First-principles data

monoclinic HfO2 [P21/c], interstitial Ta, net spin 1 μB at charge +4 and 0 μB at charge +3 by r2SCAN (remark: the spin is unsure; the host also self-traps holes; such barriers missed their lab check, and real ones can be far lower) => classical h⁺ capture barrier (CCD curve crossing, q_initial = +3) 0.83 eV, Marcus activation energy for hole capture by the defect in charge state +3 0.89 eV